Calculated properties

trigonal Hf2SnS2Se4 [P3m1, no. 156], -1% strain applied along the [11-20] axis
functional: vdW-DF-cx
calculated smallest direct gap: 1.223 eV

monoclinic MgCdSe2 [Cm, no. 8], 1 GPa
functional: r²SCAN
volume: 27.0 Å³/atom